Computed values

When Cs3TmAc2Se6 (space group C2/m) is calculated with DFT-HSE06 (remark: 4f levels left out), the calculated band gap is 3.00 eV.
We ran DFT-HSE06 on C<sub>19</sub>H<sub>14</sub>NP (space group P-1, No. 2) and found that its calculated band gap is 3.68 eV.
We ran DFT-HSE06 on C<sub>8</sub>H<sub>7</sub>BrClNO (space group P2<sub>1</sub>/c, No. 14) and found that its calculated band gap is 4.40 eV.
We ran DFT-r2SCAN on Sr<sub>5</sub>Mg<sub>4</sub>Ga<sub>4</sub> (space group I4/m, No. 87) and found that its calculated band gap is 0.00 eV.
We ran DFT-HSE06 on CsTlGeS<sub>3</sub> (space group P-1, No. 2) and found that its calculated band gap is 2.65 eV.
When SrAu<sub>6</sub>Zn (space group P4/mmm, No. 123) is calculated with DFT-r2SCAN, the calculated band gap is 0.00 eV.
When LiCdCl3 (space group P21/m) is calculated with DFT-HSE06, the calculated band gap is 5.21 eV.
We ran DFT-HSE06 on EuCl2 (space group Pnma) and found that its calculated band gap is 3.37 eV.